DFT results

1. the aqueous equilibrium [Ce(H2O)8]³⁺ + C3H6NO2⁻ ⇌ [Ce(C3H6NO2)(H2O)7]²⁺ + H2O, ligand, in any protonation state: L-alaninate: r2SCAN-D4/SMD//B3LYP-D4 with 12 explicit outer waters (remark: the same calculation in ωB97M-V/SMD missed its lab check; the method's mean absolute error on like measurements is 2.9 log units; Ce's f orbital was held fixed, which can move it by several kJ/mol) log stability constant (log₁₀ K) at 25 °C 1.9
2. O interstitial near the amorphous ZrO$_2$/amorphous SiO$_2$ interface, within amorphous ZrO$_2$, 0.6 Å off interface 1, attached to 2 O in charge state q = +2, to 2 Si and 1 Zr in charge state q = -2: r2SCAN (remark: one site in one model; shallow levels aren't counted; includes a wider rearrangement of the stack; the defect moves or rebonds away from this site; its depth differs with its charge) stable charge state at the VBM of amorphous ZrO$_2$ 1 e, q at E$_F$ = E$_{CBM}$ of amorphous ZrO$_2$ -2 e
3. hydroxylated monoclinic ZrO$_2$(001) surface (7.5 bridging OH/nm²), Al atom (in CH3AlCl; bonded to C and Cl, and to 3 O of the surface) of the adsorbed product of the step O-H* + AlMe2Cl → O-AlMeCl* + CH4, adsorbed at a surface density of 0.93 × 10¹⁴ per cm²: HSE06 ΔSCF on r2SCAN+rVV10 geometries (remark: not checked against measurements; the product may have lower forms) Al 2p3/2 binding energy shift relative to Al bonded to 2 C and Cl in gas-phase AlMe2Cl -2.00 eV
4. clean C54-TiSi$_2$(001), C atom (bonded to N and 3 C) of intact adsorbed Ta(NtBu)(NEt2)3, adsorbed at a surface density of 0.64 × 10¹⁴ per cm²: RPBE ΔSCF on r2SCAN+rVV10 geometries (remark: not checked against measurements; the thin slab distorts; the surface is metastable, as it has a lower form; partly dissociated, with a bond stretched by over 18%; at best metastable, as a reacted form is lower; a bond of the surface opens) core-level C 1s binding-energy shift (relative to C bonded to N and 3 C in gaseous Ta(NtBu)(NEt2)3, after adding the adsorbate-free surface's work function) -0.55 eV
5. H-terminated Si(100)-(2×1) with one H per dimer atom, reaction Si-H* + Sn(iPr)(NMe2)3 → Si-Sn(iPr)(NMe2)2* + HNMe2 (ligand exchange on a hydrogen-ended surface), simulation box cross-sectional area: 1.18 nm2: HSE06-D3(BJ)//r2SCAN+rVV10 (remark: its k-points omit Γ, so the gap may be too wide) energy of the slab's lowest unoccupied state relative to the vacuum level after reaction and removal of any gas-phase product -3.18 eV
6. TaN(001)/a-Al$_2$O$_3$/TaN(001) stack with 4.8 extra O atoms per nm², N atom (bonded to 5 Ta at 2.07 to 2.34 Å; 2.3 Å from the defect's centre; 4.0 Å into the electrode from the electrode's other outer plane) at interstitial O (3.3 Å into the electrode from the electrode's outer plane) in a stack: LAK ΔSCF on r2SCAN geometries (remark: atoms' shifts narrowly missed their lab check; one small model of the interface; the stack has a lower, rebuilt form; includes a wider rearrangement of the stack) XPS binding-energy shift of N 1s from the same atom's defect-free value -1.12 eV
7. anatase TiO$_2$, Fe$_\text{Ti}$, total magnetic moment 4 μB for q = 0 and 5 μB for q = -1: HSE06 + one-dimensional multiphonon theory (remark: the host also self-traps holes; other routes probably dominate; such values missed their lab check badly, and real capture can be far faster) direct multiphonon hole capture cross-section at room temperature, charge state -1 6.6e-17 cm², direct multiphonon hole capture cross-section at 150 K, charge state -1 1.4e-16 cm², direct multiphonon hole capture cross-section at 450 K, charge state -1 4e-17 cm², nonradiative hole capture coefficient at room temperature, direct multiphonon emission, for a centre initially in charge state -1 6.3e-10 cm³/s, activation energy of the hole capture cross section near 300 K for charge state -1 -0.03 eV
8. Pd$_2$Si in P$\bar{6}$2m, Ge$_\text{Si}$, lowest-energy inequivalent site: r2SCAN (remark: not checked against measurements) Ge impurity formation energy, referenced to bulk Ge and bulk Si 0.38 eV